Calculated properties

r2SCAN gives Nb2B3 [Cmcm, No. 63] a N(E) within ~0.2 eV of EF of 0.262 states/eV per atom.
HSE06 predicts that Sn2TiPtSe8 [P2/m] (at 2 GPa) has a N(E) within ~0.4 eV of EF of 0.131 states/eV per atom.
PBEsol+DMFT gives CaCu2Zn3O6 [P31m, No. 157] a long-time d-shell moment in the paramagnet (maximum over sites) of 0.947 μB and a maximum equal-time d-shell moment of 0.979 μB.
PET-OMat-S (machine-learned potential) predicts that Zr2RuSi2 [Immm, No. 71] has a mean atomic volume of 17 A^3/atom.
HSE06+D3 predicts that face-centered cubic xenon has a me* of 0.45 m_0.
PBEsol predicts that CdZn2STe2 [C222, No. 21] (-2% biaxial strain in the (001) plane) has a N(E) within ~0.2 eV of EF of 0.017 states/eV per atom, a strain energy per atom of 5.084 meV/atom and an average of the two in-plane principal stresses (tension taken as positive) of -1.743 GPa.
MVS predicts that GaAl3P4 [Amm2, No. 38] (remark: doubtful) has a me* of 0.35 m_0.
PET-OMat-S (machine-learned potential) predicts that AgCl3 [R-3m, No. 166] has a VRH shear modulus G of 4.00 GPa, a VRH-averaged elastic modulus E of 11.37 GPa, a C11 of 23.33 GPa, a C12 of 15.77 GPa, a C13 of 26.81 GPa and a C33 of 85.03 GPa.
HSE06+D3 gives SeOCl2 [Pca21] a theoretical Eg^dir of 4.689 eV and a hole conductivity effective mass (directional harmonic mean) of 2.452 m_0.
PBEsol predicts that Ni2GeSi [Pmc21] (+1.6% uniaxial strain along [100], other dimensions held) has a strain energy per atom of 2.177 meV/atom and an axial stress under uniaxial loading (tensile positive) of 3.438 GPa.
r2SCAN gives Na2LiCa6N3S3 [C2/m, No. 12] a mean first-shell distance ⟨R⟩ for the S site of 3.215 Å.
r²SCAN+D3(BJ) predicts that GePBr [P63mc, No. 186] (at 2 GPa) has a unit-cell edge length a of 3.584 Å, a c of 11.83 Å, a calculated density of 4.633 g/cm^3, a mean NN distance of 2.499 Å, a shortest bond length from P to its first coordination sphere of 2.327 Å and a first-shell P bond distance (max.) of 2.327 Å.